Simulation summary

r2SCAN run on NiNb3Se6 [P6322] finished: E_form = -0.93 eV atom⁻¹
r2SCAN run on Cu3LiS3 [R-3] finished: E_form = -0.51 eV atom⁻¹
r2SCAN run on ordered Mg0.5Cd0.5SiP2 [I-4] finished: average volume per atom = 21.0 Å3/atom
vdW-DF3-opt2 run on GeTe4Ti [Cmc2_1] finished: ρ_calc = 6.30 g cm⁻³, energy above the convex hull of competing phases = 16 meV atom⁻¹
r2SCAN run on LuNaO6Ti2 [Pmn2_1] finished: magnetic moment = 0.00 μB/atom
r2SCAN run on gadolinium molybdate (Gd2Mo3O12) [Pba2], S_i center finished: binding energy for single-S insertion = -1.69 eV, volume change on inserting one S atom = 1.9 Å3, S-induced change in net cell magnetic moment (one atom added) = 0.00 μ_B
r2SCAN run on CN36Sc30Ta6 [Cm], non-spin-polarized finished: cohesive energy = 6.77 eV atom⁻¹, Fermi-level density of states = 0.166 per eV per atom
G₀W₀@r²SCAN run on double perovskite Ba2HoO6Sb (remark: 4f levels left out) finished: one-shot GW band gap = 6.39 eV